DFT (r2SCAN) predicts that Mg2MnB6 (C2/m) has a mean density of states in a window of roughly ±0.2 eV centred on E_F of 0.204 states/eV per atom, a spin polarization near the Fermi level of 14.37 % and a maximum local spin moment of 3.432 μ_B. hybrid DFT (HSE06) gives Mg2SnSiAs4 (I-4) (-2% biaxial strain in the (110) plane) a calculated energy band gap of 1.9 eV. DFT (r2SCAN) gives a nanosheet of Ti2Se3S (under an in-plane biaxial strain of +3%) an ionization potential of 6.6 eV. DFT (r2SCAN) gives Pb2SeTe (Pm) (-3% biaxial strain in the (010) plane) an atomic volume of 31 Å³/atom. SevenNet-l3i5 (machine-learned potential) predicts that Ni3CoB2 (Fmm2) (biaxial ε_∥ = +1.5%, (001) plane) has an atomic volume of 9 Å³/atom. CHGNet 0.3.0 (machine-learned potential) predicts that Ga3AsSb2 (P3m1) (biaxial ε_∥ = +3%, (0001) plane) has an atomic volume of 28 Å³/atom. PBE0@PBE gives zinc blende ZnS (-1.6% uniaxial deformation along [001]) a calculated energy band gap of 3.9 eV. Experimentally, unstrained ZnS (zinc blende, F-43m) has a band gap of 3.7 eV. optB88-vdW gives ZrO2 (P42/nmc) (+3.6% biaxial strain in the (001) plane, other dimensions held) a strain energy of 48.85 meV atom⁻¹ and an avg. in-plane stress (+ = tension) of 17.58 GPa.